Simulation summary

crystal	symmetry	system	functional	remark	result
Chevrel-phase Mo6YS8	-	r2SCAN structure	DFT (PBEsol)	-	ballistic-limit conductance per cross-sectional area, current crossing the (0001) plane 0.248 ×10¹⁵ S/m²; ballistic-limit conductance per cross-sectional area, current crossing the (10-10) plane 0.100 ×10¹⁵ S/m²; ballistic-limit conductance per cross-sectional area, current crossing the (11-20) plane 0.100 ×10¹⁵ S/m²; ballistic-limit conductance per cross-sectional area, current crossing the (10-11) plane 0.163 ×10¹⁵ S/m²
wurtzite GaN	P63mc	N on Ga's site, charge 0, atom: N with 3 Ga at 1.84 Å, 2.7 Å from the defect	r2SCAN ΔSCF	such values missed their lab check	N 1s core-level binding energy shift from the defect-free crystal -1.73 eV; initial-state term of ΔEB(N 1s) (defective minus perfect crystal) -1.76 eV; final-state term of the N 1s CLS (referenced to the defect-free bulk) 0.03 eV
clean Si(100)-p(2×2) with buckled dimers	-	surface Si atom (bonded to 3 Si, and to O of the adsorbate; 0.2 Å below the adsorbate-free surface's top heavy atom) beside reacted SiMe3(OMe) (split into C3H9OSi (on Si) and CH3 (on Si)), coverage 0.85 per nm²	r2SCAN on r2SCAN+rVV10 geometries	other products may be lower	Bader effective charge of silicon in the ground state 0.94 e; Q_Bader of Si (final state, incl. core-hole charge) -0.17 e
neutral Ga atom interacting with a neutral Se atom in vacuum	-	lowest electronic state found, spin-unrestricted	scalar-relativistic r2SCAN	-	2M_S at R = 0.25 Å 1; 2M_S at R = 0.3 Å 1; 2M_S at R = 0.35 Å 1; 2M_S at R = 0.4 Å 1; 2M_S at R = 0.45 Å 3; 2M_S at R = 0.5 Å 1
wurtzite ZnO	P63mc	Fe on Zn's site, in its lowest form at each charge	HSEsol	not checked against measurements	lowest of the three principal elastic dipole components, charge +1, Fermi level pinned to the VBM (positive = lattice dilation) 1.2 eV; intermediate principal double-force moment of the defect (elastic dipole, positive = expansive), charge +1, Fermi level at the top of the valence band 2.4 eV; P1 in the +1 charge state for EF = Ev (elastic dipole principal values ordered P1 ≥ P2 ≥ P3, positive for dilatation of the crystal) 2.4 eV
amorphous InGaZnO_x (In/Ga/Zn molar ratio 1/2/1)	-	O atom (neighbours Ga at 1.89 Å (which has 4 O), In at 2.22 Å (5 O), In at 2.23 Å (5 O), In at 2.44 Å (6 O); 1.75 Å from the defect) at an O vacancy (charge +2; the missing O was bonded to 2 In and 1 Ga; nearest metals Ga at 2.0 Å, In at 2.0 Å, In at 2.9 Å, In at 3.4 Å and Ga at 3.5 Å), 1 eV broadening, energy scale calibrated to ZnO's measured peak	r2SCAN with half a core hole	such values missed their lab check; a learned potential made the glass; includes a lasting rearrangement of the glass	rising-edge energy at 0.25 Mb in the O K-edge absorption spectrum 531.78 eV; O K-edge XAS centroid (528–548 eV) 538.29 eV; oxygen K-edge absorption peak energy (1st of 2 peaks) 533.3 eV; energy of the 2nd of 2 maxima in the oxygen K-edge X-ray absorption spectrum 536.6 eV
amorphous InGaZnO_x (In/Ga/Zn molar ratio 2/1/1)	-	O atom (bonded to 1 In, 1 Ga and 1 Zn; 2.66 Å from the defect) at interstitial H (charge -1; as a hydroxyl; nearest metals Zn at 2.4 Å, Ga at 2.9 Å, In at 2.9 Å, In at 2.9 Å and In at 3.0 Å)	r2SCAN meta-GGA	such values missed their lab check; a learned potential made the glass; it may ionize in a larger cell; metals trap two of the electrons, and in HSE06 such forms are almost never as stable as charge +1	¹⁷O C_Q 5.61 MHz; electric field gradient asymmetry parameter 0.30
TiO2 in its rutile form	-	(110) film at -2% biaxial strain, space group Imma, the ideal rutile cell's axes a ≤ b, single domain at 0 K and fixed strain	DFT-LDA	the same calculation in r2SCAN+rVV10 missed its lab check; undoped rutile TiO2 comes out much too soft	min. principal dielectric constant (static) 58.1; middle eigenvalue of the static dielectric tensor 132; static relative permittivity εr (maximum principal value) 141
gaseous OsH⁺	-	quintet, cation of: osmium monohydride	ωB97X-D3(BJ)	-	Hirshfeld charge q(Os) 0.96 e; Hirshfeld charge q(H) 0.04 e; Os Hirshfeld spin population 3.99; H Hirshfeld spin population 0.01
clean Ru(0001)	-	reaction Hf(NEtMe)4 → C12H31HfN4* + H* (by C-H scission; Hf(NEtMe)4 = tetrakis(ethylmethylamido)hafnium) at a full inhibitor layer of aniline (bound by aniline → C6H6N* + ½ H2; 1.9 per nm²), less one molecule per cell,, 1.57 nm² cell, gas at 10 Pa	transition-state theory on r2SCAN+rVV10	not checked against measurements; with estimated vibrations	activation energy of the reaction from the adsorbed state, from the local Arrhenius slope at 250 °C 0.54 eV; log10 of the frequency factor for reaction of the adsorbed molecule in s⁻¹ at 250 °C 13.1; log10 of the surface reaction rate constant relative to the adsorbed state, k in s⁻¹, T = 250 °C 7.9; common logarithm of the rate coefficient for the reverse process (per second) at 250 °C 6.1; log10 of the reactive sticking coefficient at 250 °C 0.0
reaction Rh(acac)(cod)* + O* → Rh(CH3C(O)CHC(CH2)O)(cod)* + OH* on Rh(211)	-	acac: acetylacetonate, cod: 1,5-cyclooctadiene	optB88-vdW//rev-vdW-DF2	this method puts whole depositions too far uphill	reaction energy at infinite separation of the adsorbed species -1.03 eV
cleavage of hydrogen from surface-bound N(CH3)2, with CH3NCH2 and H both staying adsorbed, on tetragonal WSi2(112) terminated by silicon	-	-	r2SCAN+rVV10//rev-vdW-DF2	not checked against measurements; the surface itself rearranges	reaction energy at infinite separation of the adsorbed species 0.22 eV
single-silanol-terminated (101) surface of α-cristobalite SiO2 with a hydroxyl density of 4.9 nm⁻²	-	etch step (*O)SiF3 + HF(g) → *OH + SiF4(g) (HF breaking the last Si-O back bond), 1.63 nm² cell	transition-state theory on HSE06-D3(BJ)//r2SCAN+rVV10	r2SCAN+rVV10 missed its lab check on barriers	log10 of the elementary-step rate per free surface site in s⁻¹ from the gas at p = 1 Torr and T = 25 °C -9.2; log10 of the elementary-step rate per free surface site in s⁻¹ from the gas at p = 1 Torr and T = 250 °C -4.3; log10 of the elementary-step rate per free surface site in s⁻¹ from the gas at p = 1 Torr and T = 600 °C -1.7; log10 k (k in s⁻¹, reaction from the adsorbed state, 25 °C) -7.6; log10 k (k in s⁻¹, reaction from the adsorbed state, 250 °C) 0.9; log10 k (k in s⁻¹, reaction from the adsorbed state, 600 °C) 5.4
zinc-blende SiGe	No. 216	Ga–P defect pair (Ga_Si–P_Ge), an ordered alloy, in its lowest form at each charge	HSE06 hybrid DFT	not checked against measurements	Ω_rel at q = 0 -2.4 Å³; strain derivative of the formation energy in charge state 0 under tensile biaxial strain in the (001) plane 16 meV/%; strain derivative of the defect formation energy for uniaxial stress along [110] (tensile strain positive), charge state 0, minimum over defect orientations 7 meV/%; dE_f/dε for uniaxial stress ∥ [110] (ε > 0 in tension, q = 0, max. over orientations) 9 meV/%
acac adsorbed on Si-terminated IrSi(011) (axes b < a < c)	-	acac: acetylacetonate	rev-vdW-DF2	this method missed its lab check	E_form (ref. CH4(g), H2O(g), H2(g)) 3.46 eV
amorphous InGaZnO_x (In/Ga/Zn molar ratio 2/3/1)	-	Ga atom (with a share of the trapped electrons; neighbours O at 1.93, 1.95 and 1.99 Å; nearest metal Zn at 2.51 Å; 1.77 Å from the defect) at an O vacancy holding one H (charge -1; as H on metal; the missing O was bonded to 1 In, 2 Ga and 1 Zn; nearest metals Zn at 1.5 Å, Ga at 1.8 Å, Ga at 2.1 Å, Zn at 2.6 Å and In at 3.6 Å)	LAK ΔSCF on r2SCAN geometries	not checked against measurements; a learned potential made the glass; metals trap two of the electrons, and in HSE06 such forms are almost never as stable as charge +1; without the cell's charged background, about 0.2 eV higher per unit of positive charge	Ga 2p core-level shift (CLS) from the mean Ga binding energy in the pristine film -1.01 eV